DFT results

## monoclinic ordered Ga₀.₈Al₀.₂As (010) (space group Cm, No. 8), 6.1 Å slab
AM05 results
CBM depth below vacuum: 4.61 eV

## trigonal ordered Cd₀.₅Zn₀.₅Se₀.₅Te₀.₅ (space group P3m1, No. 156)
DFT (PBE) results
a-axis lattice constant: 4.350 Å
lattice constant c: 7.255 Å
D_calc: 5.368 g/cm3
mean nearest-neighbor separation: 2.638 Å
closest atom–atom distance: 2.606 Å

## trigonal Cd₂HgS₂Se (112̄0) (space group P3m1, No. 156), 4.3 Å slab
MS2 results
CBM depth below vacuum: 4.03 eV

## rhombohedral ScIn₂AlO₆ (space group R3, No. 146)
DFT-LDA results
calculated E_gap: 2.54 eV

## 2H-gallium(III) antimonide (101̄0), 11.4 Å slab
DFT (PBE) results
mean nearest-neighbor separation: 2.658 Å
extent of the slab's atomic coordinates along the surface normal: 9.439 Å
closest atom–atom distance: 2.606 Å

## monoclinic B₂PN (space group Cm, No. 8)
DFT (PBE) results
orientationally averaged effective hole mass (harmonic average): 0.471 m_0

## orthorhombic BaSiN₂ (001) (space group Cmce, No. 64), 11.3 Å slab
DFT (PBEsol) results
mean nearest-neighbor separation: 1.960 Å
extent of the slab's atomic coordinates along the surface normal: 10.02 Å
closest atom–atom distance: 1.646 Å

## rhombohedral BeSiP₂ (112̄0) (space group R3m, No. 160), 7.2 Å slab
DFT (PBEsol) results
calculated minimum direct band gap: 0.861 eV

## monoclinic Ag₂ZnSnO₄ (010) (space group C2/m, No. 12), 6.4 Å slab
DFT (PBE) results
surface energy per unit area: 0.75 J m-2

## CsCl-type ScAg (110), 12.2 Å slab
DFT (PBEsol) results
electronic DOS in a window of about ±0.2 eV centered on the Fermi energy: 1.009 states/eV per atom

## SnSi4C5 (space group P3m1)
DFT (PBE) results
calculated width of the largest electronic gap close to EF: 0.982 eV
calculated energy gap between occupied and unoccupied states: 0.982 eV

## orthorhombic FeSnAs (100) (space group Pmn2₁, No. 31), 4.5 Å slab
revPBE results
remark: doubtful
E_vac − EF: 4.08 eV